Calculated properties

[r2SCAN+rVV10] T-phase (P42/nmc) Hf0.5Zr0.5O2 (101) film with 5 layers of metal ions and vacuum on both sides, indexed on a 3.6 × 3.6 × 5.2 Å cell, Hf and Zr in alternate planes, with 2 × (O replaced by 2 F) on each face per 45 Å² cell (remark: not checked against measurements): mean cation Bader charge in cation layer 1 (counted from the face with the higher vacuum level) = 2.69 e, mean cation Bader charge in cation layer 2 (counted from the face with the higher vacuum level) = 2.68 e, mean cation Bader charge in cation layer 3 (counted from the face with the higher vacuum level) = 2.68 e, mean cation Bader charge in cation layer 4 (counted from the face with the higher vacuum level) = 2.68 e, mean cation Bader charge in cation layer 5 (counted from the face with the higher vacuum level) = 2.69 e
[r2SCAN+rVV10] m-HfO2 (-101) slab in vacuum (P21/c, 8 cation layers), bare (remark: not checked against measurements): mean cation Bader charge in cation layer 1 (counted from the surface, mean of both faces) = 2.58 e, mean cation Bader charge in cation layer 2 (counted from the surface, mean of both faces) = 2.65 e, mean cation Bader charge in cation layer 3 (counted from the surface, mean of both faces) = 2.65 e, mean cation Bader charge in cation layer 4 (counted from the surface, mean of both faces) = 2.65 e
[r2SCAN+rVV10] a free-standing (-111) film of 5 cation layers cut from monoclinic (P21/c) ZrO2, with 1 × (O added as a peroxide) on each face per 44 Å² cell (remark: not checked against measurements): mean cation Bader charge in cation layer 1 (counted from the surface, mean of both faces) = 2.64 e, mean cation Bader charge in cation layer 2 (counted from the surface, mean of both faces) = 2.68 e, mean cation Bader charge in cation layer 3 (counted from the surface, mean of both faces) = 2.67 e
[r2SCAN+rVV10] freestanding (101)-oriented rutile SnO2 (P42/mnm) film 6 cation layers thick, with 1 × (3 O replaced by 2 N) on each face per 27 Å² cell (remark: not checked against measurements): mean cation Bader charge in cation layer 1 (counted from the surface, mean of both faces) = 2.23 e, mean cation Bader charge in cation layer 2 (counted from the surface, mean of both faces) = 2.45 e, mean cation Bader charge in cation layer 3 (counted from the surface, mean of both faces) = 2.60 e